Calculated properties

formula & symmetry & method & remark & result \\
\hline
MnVP & Pnma & DFT (r2SCAN) & - & maximum local magnetic moment 2.21 Bohr magnetons; net magnetization 0.00 T; magnitude of the spin polarisation P at the Fermi energy 0.00 %; energy gain of the FM state over the most stable alternative spin configuration -71 meV per magnetic atom \\
Sc$_8$Gd$_7$SrHO$_{15}$ & Cm & hybrid DFT (HSE06) & - & maximum local magnetic moment 6.89 Bohr magnetons; net magnetization 0.14 T; energy gain of the FM state over the most stable alternative spin configuration -2 meV per magnetic atom \\
Ta$_7$Sn$_3$O$_{20}$ & C2/c & DFT (r2SCAN) & the magnetic order is undecided & maximum local magnetic moment 0.12 Bohr magnetons; magnitude of the spin polarisation P at the Fermi energy 43 %; energy gain of the FM state over the most stable alternative spin configuration 3.4 meV per magnetic atom \\
Ni3AuN & Pm-3m & DFT (PBEsol) & the magnetic order is undecided & maximum local magnetic moment 0.17 Bohr magnetons; net magnetization 0.12 T; magnitude of the spin polarisation P at the Fermi energy 20 %; energy gain of the FM state over the most stable alternative spin configuration 2 meV per magnetic atom \\